DFT results

Al2CaSr2P4 in C2/m was studied in r²SCAN, where its ν of the strongest IR band equals 319 cm⁻¹, its infrared intensity IIR of the strongest IR-active phonon equals 1049 km/mol, its IR intensity summed over all modes equals 5132 km/mol and its largest ωLO among the polar modes equals 477 cm⁻¹.
Within r²SCAN, InCa3Na3P4 in P63mc is found to have a ν of the strongest IR band of 176 cm⁻¹, an infrared intensity IIR of the strongest IR-active phonon of 1283 km/mol, an IR intensity summed over all modes of 4752 km/mol and a largest ωLO among the polar modes of 348 cm⁻¹.
Zn7CdSe8 in F-43m was studied in r²SCAN, where its ν of the strongest IR band equals 198 cm⁻¹, its infrared intensity IIR of the strongest IR-active phonon equals 1149 km/mol, its IR intensity summed over all modes equals 2769 km/mol and its largest ωLO among the polar modes equals 243 cm⁻¹.
calcite-type indium(III) borate was studied in r²SCAN, where its ν of the strongest IR band equals 1239 cm⁻¹, its infrared intensity IIR of the strongest IR-active phonon equals 2730 km/mol, its IR intensity summed over all modes equals 4064 km/mol and its largest ωLO among the polar modes equals 1389 cm⁻¹.